DFT results

TaW2Mo(010) (Imm2), 9.0 Å thick film by optB86b-vdW → workfunction 4.87 eV
Nb2RhS6 (C2/m), sheet, number of layers: 2 by rVV10 → workfunction 6.08 eV
Mg6Pt2Ag(10-11) (P-3m1), 3.6 Å thick film by PBEsol → workfunction 3.21 eV
BaAu2Al3(110) (C2/m), 8.4 Å thick film by r2SCAN → workfunction 3.28 eV
CoNi3Al3(100) (Imm2), 6.6 Å thick film by r2SCAN+rVV10 → workfunction 4.41 eV
LaZrNi2Ge2(11-20) (P-3m1), 6.3 Å thick film by vdW-DF-C09 → workfunction 3.70 eV
Au5Ag2Cu(100) (I4/mmm), 4.0 Å thick film by r2SCAN → workfunction 5.01 eV
Rh5NiIn6(001) (P2/m), 6.8 Å thick film by PBEsol (remark: doubtful: the k-mesh, or the interpolation on it, may be too coarse) → workfunction 4.74 eV